First-principles data

When cubic PbCaTiSnO6 (F-43m) is calculated with MACE-MPA-0 (machine-learned potential), the lowest optical phonon at the zone centre (negative if imaginary) is -191.6 cm⁻¹.

When In4SeS3 (P1) is calculated with PET-OMAD-S+D3(BJ) (machine-learned potential), the lowest optical phonon at the zone centre (negative if imaginary) is 45.84 cm⁻¹.

When trigonal ordered AlP0.5As0.5 (P3m1) is calculated with GFN1-xTB (tight binding), the lowest optical phonon at the zone centre (negative if imaginary) is 67.33 cm⁻¹.

When γ-molybdenum monocarbide (P-6m2) (-0.5% uniaxial strain parallel to [0001]) is calculated with MACE-MPA-0 (machine-learned potential), the lowest optical phonon at the zone centre (negative if imaginary) is 442.4 cm⁻¹.

When Mg4ZnS5 (C2/m) is calculated with DFT-PBE, the lowest optical phonon at the zone centre (negative if imaginary) is 78.75 cm⁻¹.

When AgScSe2 (I41/amd) is calculated with MACE-MPA-0 (machine-learned potential), the lowest optical phonon at the zone centre (negative if imaginary) is -32.14 cm⁻¹.

We ran PBE+D3(BJ) on InSbSeTe2 (R3m) and found that its lowest optical phonon at the zone centre (negative if imaginary) is 48.39 cm⁻¹.

When rhombohedral ordered Cd0.5Zn0.5O (R3m) is calculated with PET-MAD-S 1.6 (machine-learned potential), the lowest optical phonon at the zone centre (negative if imaginary) is 63.60 cm⁻¹.

We ran MACE-MPA-0 (machine-learned potential) on orthorhombic TiNbO4 (Pca2_1) and found that its lowest optical phonon at the zone centre (negative if imaginary) is 72.73 cm⁻¹.

We ran PET-OMat-S (machine-learned potential) on monoclinic In5GaN6 (Pm) and found that its lowest optical phonon at the zone centre (negative if imaginary) is 73.43 cm⁻¹.

We ran DFT-PBEsol on tetragonal HfNbCN (P4/mmm) ((001) biaxial strain, ε = +0.5%) and found that its lowest optical phonon at the zone centre (negative if imaginary) is 173.3 cm⁻¹.

When InGaSe2 (P63mc) is calculated with optB88-vdW, the lowest optical phonon at the zone centre (negative if imaginary) is -31.41 cm⁻¹.

We ran MACE-MPA-0 (machine-learned potential) on monoclinic Fe2NiPtB4 (Pm) and found that its lowest optical phonon at the zone centre (negative if imaginary) is 92.06 cm⁻¹.

When rhombohedral ordered AlAs0.5Sb0.5 (R3m) (shear strain of +2.4% between the [0001] and [1-100] directions) is calculated with DFT-PBEsol, the lowest optical phonon at the zone centre (negative if imaginary) is 55.68 cm⁻¹.

When hexagonal tin(II) sulfide (P-6m2) is calculated with MACE-MPA-0 (machine-learned potential), the lowest optical phonon at the zone centre (negative if imaginary) is -155.3 cm⁻¹.

When rhombohedral ordered AlP0.5Sb0.5 (R3m) (at 2 GPa) is calculated with PBE+D3(BJ), the lowest optical phonon at the zone centre (negative if imaginary) is 64.97 cm⁻¹.

When rhombohedral Sc2GaAl2N5 (R-3m) is calculated with DFT-PBEsol, the lowest optical phonon at the zone centre (negative if imaginary) is 108.3 cm⁻¹, the mean electronic relative permittivity is 8.583 and the long-wavelength refractive index (mean over directions) is 2.930.

We ran DFT-PBE on NiAs-type MnSe (P63/mmc) (+1% uniaxial strain along [1-100], other dimensions held) and found that its lowest optical phonon at the zone centre (negative if imaginary) is 72.34 cm⁻¹.

We ran PET-MAD-S 1.6+D3(BJ) (machine-learned potential) on CuPt-ordered InP0.5As0.5 (R3m) and found that its lowest optical phonon at the zone centre (negative if imaginary) is 45.92 cm⁻¹.

When trigonal BAlAsSb (P3m1) is calculated with PET-MAD-S 1.6 (machine-learned potential), the lowest optical phonon at the zone centre (negative if imaginary) is 79.29 cm⁻¹.

We ran PET-OMAD-S (machine-learned potential) on trigonal YScAlN3 (P3m1) (-2.4% uniaxial strain parallel to [1-100]) and found that its lowest optical phonon at the zone centre (negative if imaginary) is 136.2 cm⁻¹.

We ran DFT-PBE on rhombohedral magnesium tin nitride (R3m) (at 7.5 GPa) and found that its lowest optical phonon at the zone centre (negative if imaginary) is 114.4 cm⁻¹.

We ran MACE-MPA-0 (machine-learned potential) on monoclinic In2GaAlO6 (Cm) and found that its lowest optical phonon at the zone centre (negative if imaginary) is 32.70 cm⁻¹.

We ran PET-OMat-S (machine-learned potential) on trigonal TaCrAl10 (P312) and found that its lowest optical phonon at the zone centre (negative if imaginary) is 121.5 cm⁻¹.

When YScInN3 (I4mm) is calculated with DFT-PBEsol, the lowest optical phonon at the zone centre (negative if imaginary) is 108.2 cm⁻¹.

When wurtzite CdSe (P63mc) (-0.75% biaxial strain in the (0001) plane) is calculated with DFT-PBE, the lowest optical phonon at the zone centre (negative if imaginary) is 34.04 cm⁻¹.

When WZ indium(III) arsenide is calculated with DFT (LDA), the lowest optical phonon at the zone centre (negative if imaginary) is 38.85 cm⁻¹.

In the lab, unstrained TiO2 (anatase, I41/amd) shows a refractive index of 2.55 (powder). In the lab, unstrained TiO2 (rutile, P42/mnm) shows an electronic permittivity of 7.33 (low temperature) and a size of the birefringence of 0.287 (visible). When tetragonal titania (P4_2/nmc) (lattice fixed to that of HfO2) is calculated with DFT-PBEsol, the lowest optical phonon at the zone centre (negative if imaginary) is -124.2 cm⁻¹, the mean electronic relative permittivity is 8.718, the long-wavelength refractive index (mean over directions) is 2.953 and the birefringence (extraordinary less ordinary index) is -0.580.

When tetragonal ordered Zr0.5Ti0.5O2 (I-4m2) ((001) biaxial strain, ε = -3%) is calculated with MACE-MPA-0+D3(BJ) (machine-learned potential), the lowest optical phonon at the zone centre (negative if imaginary) is 34.67 cm⁻¹.

We ran PET-MAD-S 1.6+D3(BJ) (machine-learned potential) on hexagonal ordered W0.5Mo0.5O2 (P-6m2) and found that its lowest optical phonon at the zone centre (negative if imaginary) is 23.73 cm⁻¹.

We ran MACE-MPA-0 (machine-learned potential) on trigonal Nb3VC2 (P3m1) (shear strain of +4.5% between the [1-100] and [11-20] directions) and found that its lowest optical phonon at the zone centre (negative if imaginary) is 58.43 cm⁻¹.

When rhombohedral ordered GeS0.5Se0.5 (R-3m) is calculated with DFT (LDA), the lowest optical phonon at the zone centre (negative if imaginary) is -99.96 cm⁻¹.